DFT results

HSE06 predicts that Mg7H12F2 (P21/c) has a theoretical E_gap of 5.47 eV.
r2SCAN+rVV10 predicts that Rb5Gd2Sc3O10 (P2/c) has a modulus of rigidity of 58 GPa and a tensile modulus of 146 GPa.